Computed values

Formula & Symmetry & Case & Functional & Remark & Result \\
\hline
CaMnCl6 & R-3 & - & WC & - & calculated band gap 1.4 eV \\
C$_{22}$H$_{4}$F$_{8}$O$_{2}$ & P-1, #2 & pressure: 2 GPa & HSE06+D3(BJ) & - & calculated smallest direct gap 2.723 eV \\
C$_{5}$H$_{4}$Br$_{2}$OS$_{2}$ & C2/c, #15 & - & LDA & doubtful: it includes the strain energy of another functional's geometry & formation energy -0.2 eV/atom \\
NaNCO & R3m, #160 & (0001)-plane biaxial strain: +2.4% & TASK & - & mean electron effective mass 0.67 m_e \\
Ca2Fe2Pb2C & C2/m & -4.5% biaxial strain in the (001) plane & MGGAC & - & density of states within about 0.2 eV of the Fermi level 0.578 states/eV per atom \\
Ba3In2O6 & I4/mmm & -0.75% uniaxial strain along [100] & HSE06 & - & calculated smallest direct gap 2.834 eV \\
Ga$_{4}$BNP$_{4}$ & R3m, #160 & - & HSE06 & - & calculated smallest direct gap 0.568 eV \\
Sn$_{4}$La$_{3}$Ge$_{2}$ & C2/m, #12 & in the La$_{3}$Al$_{4}$Ge$_{2}$ lattice & MACE-MPA-0 (machine-learned potential) & - & shear modulus (Hill average) 23.12 GPa; Young's modulus (Hill average) 64.27 GPa; Poisson's ratio (Hill average) 0.390; longitudinal speed of sound in a polycrystal 4.027 km/s; transverse speed of sound in a polycrystal 1.712 km/s; elastic Debye temperature 199.1 K \\
AgCaSb & Pnma, #62 & (001)-plane biaxial strain: +1.5% & HSE06 & - & calculated band gap 0.5 eV \\
GaLa$_{2}$Te & P4/mmm, #123 & - & AM05 & - & formation energy -1.0 eV/atom \\
BiTe$_{2}$Cl$_{4}$ & P-1, #2 & in the BiTe$_{2}$Br$_{4}$ lattice & HSE06+D3 & - & calculated band gap 1.9 eV \\
NiCo$_{2}$Mo$_{3}$Si$_{3}$ & P3m1, #156 & uniaxial [1-100] strain of -2% & PBEsol & - & volume 14 Å³/atom \\